Computed values

compound; space group; case; lab value; functional; remark; result
Hf3TiN2; Cc; -; -; PBE; -; calculated band gap 0.00 eV
w-BN; P63mc; -; BN (hexagonal, P63/mmc): band gap = 6.0 eV; PBE; -; calculated band gap 5.18 eV
HgCdSTe; P3m1; +2% (0001) biaxial strain; -; PW91; -; "strain energy per atom 5.674 meV atom⁻¹; ⟨σ_∥⟩ (tension positive) 1.393 GPa"
Mg₃Si₂GeN₆; P31m; -; -; LAK; doubtful; hole conductivity effective mass (directional harmonic mean) 1.072 m0
ordered Sn₀.₂₅Si₀.₇₅; Pmn2₁; strained +1.8% in shear between [010] and [100]; -; LDA; -; calculated minimum direct band gap 0.273 eV
SnHf₂Pb₃O₉; Cm; -; -; revPBE; -; calculated band gap 3.08 eV
ordered Cd₀.₅Zn₀.₅S; R3m; -; -; r2SCAN; -; calculated minimum direct band gap 1.790 eV
SnSi4Ge5; I-4m2; +1% uniaxial strain along [110]; -; PET-MAD-S 1.6 (machine-learned potential); -; "strain energy per atom 0.607 meV atom⁻¹; stress along the uniaxial loading direction (positive for tension) 0.842 GPa"